{"compound": "an antiparallel bilayer of Bi2Se3 on InSe with its upper layer shifted 5/6 of the cell's long diagonal from AbbA AcBaC stacking", "system": "sites lettered from the bottom, anions in capitals, strained to a common lattice, AbbA BaCbA is at 1/3", "method": "r2SCAN+rVV10", "remark": "not checked against measurements", "energy relative to AbbA BaCbA stacking [meV per unit cell]": 57.21, "vdW gap d_vdW (atomic plane to atomic plane) [Å]": 3.455, "electrostatic potential of the top vacuum region relative to the bottom one [mV]": -22.1}